{"compound": "Bi5SbWO12", "space_group": "P1", "system": "+4.5% biaxial strain in the (010) plane", "method": "TPSS", "calculated electronic band gap [eV]": 2.4}
{"compound": "KLiSO4", "space_group": "F-43m", "method": "vdW-DF2", "E_f [eV per atom]": -2.0}